First-principles data

Crystal; Space group; System; Functional; Result
V3C2; No. 167; -; PBEsol; "density of electronic states g(E) within roughly 0.2 eV on either side of the Fermi level 0.661 states/eV per atom; Voigt–Reuss–Hill shear modulus 139.8 GPa; Hill-averaged Young's modulus 359.2 GPa; C11 442.3 GPa; C12 207.5 GPa; C13 184.8 GPa"
SiSn; No. 166; -1% [0001] uniaxial strain; HSE06; density of electronic states g(E) within roughly 0.2 eV on either side of the Fermi level 0.098 states/eV per atom
Ca2STe; P4/mmm; -; SG4; lowest zone-centre optic mode frequency (negative when imaginary) 66.11 cm⁻¹
Cu2AuIn; No. 123; -; HISS; elastic-constant Debye temperature TD 253.3 K
PdPtIn2; No. 225; in the PdNiIn2 lattice; HSE06; "density of electronic states g(E) within roughly 0.2 eV on either side of the Fermi level 0.251 states/eV per atom; Fermi-surface average of vF 13.61 10⁵ m/s"
MgAl2Te4; No. 166; -; r2SCAN+D3(BJ); hole effective mass (harmonic mean over directions) 1.451 mₑ
SnGeO4; I-4m2; at 20 GPa; DSH; theoretical band gap 5.52 eV
InGa4P5; I-4; -; PET-OMAD-S (machine-learned potential); "C44 52.38 GPa; Voigt-Reuss-Hill Poisson ratio ν_VRH 0.275; theoretical Vickers hardness (Hv, empirical model) 6.026 GPa; isotropic aggregate VP 5.457 km/s; transverse sound velocity vt of the polycrystalline aggregate 3.038 km/s; elastic-constant Debye temperature TD 364.7 K"